{"compound": "Y2Mn3FeSi4", "space_group": "P-4m2", "system": "Ni substituting for Fe, 1 in 4", "method": "r2SCAN", "average DOS within approximately ±0.4 eV of the Fermi level [states/eV per atom]": 0.529, "spin polarization around the Fermi energy [%]": -7.88, "M_tot per cell [μB]": 32.76, "largest local magnetic moment (spin contribution) [μB]": 2.861}
{"compound": "BaFe2C2", "space_group": "I4/mmm, #139", "system": "neutral Fe interstitial, 25 atoms per supercell, pure elements as reference", "method": "MACE-MPA-0 (machine-learned potential)", "formation energy [eV]": 2.93}